| Crystal | Space group | Case | Theory | Remark | Substitution energy E_sub [eV] |
|---|---|---|---|---|---|
| orthorhombic ordered Sn0.5Ge0.5O2 | Cmmm | B(Ge) center, 1 in 8 | DFT-LDA | doubtful: it includes the strain energy of another functional's geometry | 2.69 |
| rhombohedral CaZrP2 | R-3m | Ti(Zr) center, 1 in 7 | r2SCAN meta-GGA | - | 1.06 |
| tetragonal Mo2RuCu | P4mm | Mn(Mo) center (next to 2 Cu, 8 Mo and 4 Ru), 1 in 16 | DFT (PBEsol) | - | 0.40 |
| rhombohedral Al6Ge5 | R-3c | Sn(Al) center, 1 in 24 | PBEsol+D3(BJ) | doubtful: it includes the strain energy of another functional's geometry | 0.58 |